Calculated properties

- amorphous In-Ga-Zn oxide (In:Ga:Zn = 10:1:1), O atom (neighbours In at 2.11 Å (which has 5 O), In at 2.15 Å (6 O), In at 2.23 Å (4 O), In at 2.38 Å (6 O); 1.89 Å from the defect) at an O vacancy (charge 0; the missing O was bonded to 3 In; nearest metals In at 2.1 Å, In at 2.2 Å, In at 2.8 Å, In at 3.6 Å and In at 3.6 Å), 1 eV broadening, energy scale calibrated to ZnO's measured peak: LAK with a full core hole on r²SCAN geometries (remark: such values missed their lab check; a learned potential made the glass; it may ionize in a larger cell; includes a lasting rearrangement of the glass) O K-edge XANES onset energy at σ = 0.25 Mb 530.64 eV, O K-edge XAS intensity-weighted average energy (IWAE, 528–548 eV) 538.38 eV, oxygen K-edge absorption peak energy (1st of 2 peaks) 533.2 eV, O K-edge absorption peak energy (2nd of 2 peaks) 539.0 eV
- polar orthorhombic (Pca21) Hf0.5Zr0.5O2 with Zn on 6.25% of the cation sites and W on 6.25% of the cation sites, zero stress, single Hf14Zr14Zn2W2O64 SQS cell, homogeneous polarization switching with polar and spacer layers interchanged: HSE06 on r²SCAN+rVV10 geometries (remark: another path to the same state is lower) calculated band-gap energy (at the transition state) 4.18 eV
- ZrHfO4 [P-1], Co substituting for Zr, atomically ordered alloy: DD-RSH-CAM shortest Co–O bond length, q = +1 1.87 Å, off-center displacement of Co (charge state +1) 0.36 Å, shortest Co–O bond length, q = 0 1.93 Å, off-center displacement of Co (charge state 0) 0.12 Å, shortest Co–O bond length, q = -1 1.87 Å, off-center displacement of Co (charge state -1) 0.22 Å
- reaction AlH2(dmap)* → AlH(dmap)* + H* on Ni(111), dmap: 1-dimethylamino-2-propoxide: optB88-vdW//rev-vdW-DF2 (remark: this method puts whole depositions too far uphill) energy change of the surface reaction, each species adsorbed on its own 0.46 eV
- the reaction Co(CO)4* → Co(CO)3* + CO* on Co/Si-terminated CoSi(100) precovered with 3.4 CO per nm², 1.17 nm² cell: rev-vdW-DF2 (remark: this method missed its lab check on clean surfaces' barriers; it may split as it lands; only an estimate, as no saddle converged) activation energy from the adsorbed reactant 0.09 eV
- surface step Al(N(CH3)2)I* → AlI* + N(CH3)2* on ZrAl3(110) (D023 structure, Al-terminated): harmonic transition-state theory on rev-vdW-DF2 (remark: this method missed its lab check on barriers) log₁₀ of the forward rate constant k_f (s⁻¹) at 200 °C 3.8, log₁₀ of the forward rate constant k_f (s⁻¹) at 300 °C 5.5, log₁₀ of the forward rate constant k_f (s⁻¹) at 400 °C 6.7, log10(k_rev/s⁻¹) at 300 °C, per site at unit coverages 6.8
- hydroxyl-covered wurtzite-type ZnO(0001) bearing 5.6 bridge-bonded OH groups per square nanometer, surface Zn atom (bonded to 4 O; 1.3 Å below the adsorbate-free surface's top heavy atom; one of 3 alike) beside intact adsorbed Si2H6, coverage = 0.92/nm2: PBEsol ΔSCF on r²SCAN+rVV10 geometries (remark: its lab check passed, but had no case like this; the slab has an unscreened polarization field; the slab's own field lowers the top's lines by roughly 0.2 eV against the substrate's; at best metastable, as a reacted form is lower; a bond of the surface opens) XPS chemical shift of Zn 2p3/2 from the substrate component 0.52 eV
- SrTiO3 glass, reaction Sr-O + NH3 → Sr-NH2 + H-O of one molecule with one Sr-O bond, average of 3 typical bonds: rev-vdW-DF2 on r²SCAN+rVV10 geometries (remark: barely checked against measurements; a learned potential made the glass; probably about 0.2 eV too low, to judge by coupled cluster on molecules; the search is unsure in glasses with a metal; at some sites the attacked bond doesn't fully break) TS energy (relative to the isolated molecule and bare glass) 1.78 eV
- N_Si near the Si4O5N2/Si(001) interface, 2.1 Å from interface 1 on the Si side: HSE06 (remark: one site in one model; includes a wider rearrangement of the stack; this method missed its lab check) +1/0 trap level above the silicon valence band edge 0.98 eV, 0/-1 trap level above the silicon valence band edge 1.13 eV
- alpha-quartz GeO2 [P3_121], Ni interstitial: r²SCAN shortest Ni–O bond length, q = +3 1.81 Å, shortest Ni–O bond length, q = +2 1.99 Å, shortest Ni–O bond length, q = +1 2.02 Å, shortest Ni–O bond length, q = 0 1.83 Å, shortest Ni–O bond length, q = -1 1.99 Å
- gaseous Se(CF3)Cl, name: chloro(trifluoromethyl)selenium: binary-encounter-Bethe (BEB) theory on G0W0 levels//ωB97X-D3(BJ) (remark: not checked against measurements) k_iz (Maxwellian, T_e = 2 eV) 2.1e-16 m³/s, k_iz (Maxwellian, T_e = 3 eV) 1.8e-15 m³/s, k_iz (Maxwellian, T_e = 5 eV) 1.3e-14 m³/s, k_iz (Maxwellian, T_e = 10 eV) 7.1e-14 m³/s
- Ge(111) covered by 1 ML H (one per top Ge atom), etch step (*Ge)GeH2(OH) + H(g) → *Ge• + GeH3(OH)(g) (H• breaking the last Ge-Ge back bond), 1.25 nm² slab cell: r²SCAN+rVV10 (remark: this method missed its lab check on barriers; no saddle was found; semilocal DFT tends to lower or remove radicals' barriers) E_a from the initial state of the path 0.00 eV, largest cumulative energy rise from any state to a later one on the reaction and desorption pathway 0.26 eV